| Compound | Symmetry | Theory | Remark | Result |
|---|---|---|---|---|
| CsAgCaH4 | I4mm | PBEsol+D3(BJ) | - | harmonic mean of the directional hole effective masses 0.565 m₀ |
| Ba2SrO3 | Immm | DFT-r2SCAN | doubtful | harmonic mean of the directional hole effective masses 0.978 m₀ |
| CsLaS2O8 | P-3m1 | DFT (LDA) | doubtful | harmonic mean of the directional hole effective masses 2.247 m₀ |
| YTlSe2 | P63/mmc | DFT-PBEsol | - | harmonic mean of the directional hole effective masses 0.247 m₀; shear modulus (VRH average) 24.26 GPa; E_VRH 61.61 GPa; single-crystal elastic constant C11 73.08 GPa; single-crystal elastic constant C12 27.28 GPa |
| Mg2Al2S2Se3 | P-3m1 | rVV10 | - | harmonic mean of the directional hole effective masses 0.531 m₀; shear modulus (VRH average) 21.97 GPa; E_VRH 55.98 GPa; single-crystal elastic constant C11 97.69 GPa; single-crystal elastic constant C12 33.30 GPa |
| Li2SiSe2S | Cc | DFT-PBEsol | doubtful | harmonic mean of the directional hole effective masses 1.772 m₀ |
| Pb3TeO4I2 | Amm2 | MS-B86bl | doubtful | harmonic mean of the directional hole effective masses 1.262 m₀ |
| Ba3TaNbO8 | R3m | r2SCAN+D3(BJ)-ATM | doubtful | harmonic mean of the directional hole effective masses 2.274 m₀ |
| RbSnP | R3m | PBEsol+D3(BJ) | - | harmonic mean of the directional hole effective masses 0.276 m₀ |
| Y3LuO6 | P3m1 | LAK | - | harmonic mean of the directional hole effective masses 1.032 m₀ |
| SrLaAuS3 | Cmcm | DFT-r2SCAN | - | harmonic mean of the directional hole effective masses 0.638 m₀ |
| Rb2PdCdHgCl8 | Cm | DFT-r2SCAN | doubtful | harmonic mean of the directional hole effective masses 4.715 m₀ |